Task: estimate the ωB97M-V//ωB97X-D3(BJ) result for the gas-phase dissociation ZnEt2(SMe2)⁺ → ZnEt2 + Me2S⁺ (remark: not checked against measurements).
Answer: 0 K dissociation energy 1.63 eV

Q: What does HSE06-D3(BJ) on r²SCAN+rVV10 geometries give for monolayer SnSe2 on monolayer HfSe2 in antiparallel AbC BaC stacking (atomic planes listed from the bottom, A/B/C for anions, layers strained to share one in-plane unit cell) (remark: not checked against measurements)?
A: The dipole potential step (upper vacuum relative to lower vacuum) is -55.6 mV.

Q: What does a collision-limit estimate on PBE0-D3(BJ) give for the gas-phase reaction TaCl5(OH2) → TaCl5 + H2O (remark: not checked against measurements)?
A: The log10 of the upper limit to the high-pressure-limit rate constant (s⁻¹) at 200 °C is 9.4, the log10 of the upper limit to the high-pressure-limit rate constant (s⁻¹) at 300 °C is 10.6 and the log10 of the upper limit to the high-pressure-limit rate constant (s⁻¹) at 400 °C is 11.4.

Q: What does rev-vdW-DF2 give for the band of the Hf-O stretch of O bonded to C and Hf (one mode per cell) at the reacting site after the step O-H* + Hf(MeCp)2Me(OMe) → O-Hf(MeCp)2(OMe)* + CH4 on hydroxylated α-Al2O3(0001) (15.3 bridging OH/nm²) (slab model with a cell area of 1.4 nm²) (remark: the product may have lower forms)?
A: The mean bond distance of the stretching bonds is 2.011 Å.

Q: What does r²SCAN+rVV10 give for a gold adatom on platinum (111) (remark: this method missed its lab check on metal adatoms; the program warned about an electronic state)?
A: The energy change on adsorbing an isolated atom on the surface (negative if bound) is -3.359 eV.

Task: estimate the ωB97M-V/SMD//B3LYP-D4 result for the second intermediate species in Si–N bond rupture through attack of HF2⁻ on Si(OH)2F-NHSiH3 (a molecular model of silicon nitride) in aqueous medium (3 further explicit waters, etchant at 1 mol/L, associative path; at this point: adduct).
Answer: Wiberg bond order (WBO) of the silicon–nitrogen bond to the leaving group 0.38, IAO charge on the central Si atom 1.95 e and intrinsic atomic orbital (IAO) charge of the departing nitrogen -0.95 e

Q: What does r2SCAN meta-GGA give for interstitial H near the interfaces of the Hf0.5Zr0.5O2/SiO2/Si(001) structure (2.0 Å into the amorphous Hf0.5Zr0.5O2 from interface 3, the second interface of SiO2 with Hf0.5Zr0.5O2, bonded to 1 O at charge +1, bonded to 1 Hf + 1 Zr at charge -1) (remark: one site in one model; its depth differs with its charge; the same calculation in HSE06 missed its lab check)?
A: The (+1/-1) charge transition level above the Si VBM is 0.12 eV.

Task: estimate the RPBE ΔSCF on r²SCAN+rVV10 geometries result for a surface Ir atom (bonded to 9 Ir, and to W of the adsorbate; 0.3 Å above the adsorbate-free surface's top heavy atom) beside the adsorbed product of the step WF5* → WF4* + F* (earlier: WF6 dissociates at its bond to F) on pristine iridium (111) substrate (adsorbed at a surface density of 0.98 × 10¹⁴ per cm²) (remark: its lab check passed, but had no case like this; the product may have lower forms).
Answer: Ir 4f7/2 binding energy (referenced to the Fermi level, calibrated to one measured line) 60.91 eV and Ir 4f7/2 CLS relative to the substrate component 0.10 eV